Simulation summary

r²SCAN+rVV10 gives the band of the twist of CH2 bonded to C and Si (mixed with the rock of CH3 bonded to C; the lower in wavenumber of 2 such; one mode per cell) at the reacting site after the step O-H* + Si(nPr)(OMe)3 → O-Si(nPr)(OMe)2* + MeOH on low-cristobalite SiO2(101) (single-silanol coverage: 4.9 nm⁻²) (computational cell 1.6 nm² in area) (remark: not checked against measurements; the product may have lower forms) a per-cell infrared absorption intensity for light polarized normal to the surface of 0.5 km/mol. HSE06 gives Si on Ga's site next to a vacancy of Zn in InGaZnO4 (space group P2/m) (Ga and Zn ordered in rows, charge 0, spin 1/2, about C1 symmetry, nucleus: O with 1 Ga at 1.89 Å and 1 Zn at 1.99 Å, with the most spin) (remark: this charge is never the stable one) an oxygen-17 hyperfine interaction tensor eigenvalue closest to zero of 79.3 MHz, an intermediate-magnitude principal value of the ¹⁷O hyperfine tensor of 80.5 MHz, a ¹⁷O HFC principal value A_ii (greatest in magnitude) of -302 MHz and a core contribution to the ¹⁷O Fermi contact term of 109 MHz.